Calculated properties

OFR2 run on rhombohedral perovskite GaLaO₃ finished: hole effective mass mh* harmonically averaged over directions = 1.315 m_0
HSE06 run on MoSe₂Te₁₀Ti₄W (space group Cm), -3% uniaxial strain along [010], other dimensions held finished: electronic DOS in a window of about ±0.4 eV centered on the Fermi energy = 0.490 states/eV per atom
HSE06 run on AuPd2CuSn2 (space group P3m1), -0.5% uniaxial strain along [1-100] finished: electronic DOS in a window of about ±0.2 eV centered on the Fermi energy = 0.256 states/eV per atom, energy relative to the unstrained structure = 0.218 meV atom⁻¹, uniaxial stress (tension positive) = -0.409 GPa
r2SCAN run on Al₅FePdSr (space group Imm2) finished: electronic DOS in a window of about ±0.2 eV centered on the Fermi energy = 0.382 states/eV per atom, spin polarization P close to the Fermi level = -29.31 %, shear modulus (VRH average) = 48.60 GPa, VRH-averaged elastic modulus E = 119.6 GPa, maximum site-projected spin moment = 2.271 μB, polycrystalline Poisson's ratio ν (Hill average) = 0.230